PBEsol on HSE06 geometries predicts that Ni on Si's site in diamond cubic Si (space group Fd-3m) (charge +1, spin 1/2, about C3v symmetry, nucleus: Si with 4 Si at 2.35 to 2.36 Å, 5.87 Å from the atom with the most spin, mean of 3 alike) (remark: sensitive to the k-mesh; the isotropic part lacks core polarization) has an isotropic hyperfine interaction with the ²⁹Si nucleus of -12.8 MHz and an A_dip(²⁹Si) (A∥ = A_iso + 2A_dip) of -3.79 MHz.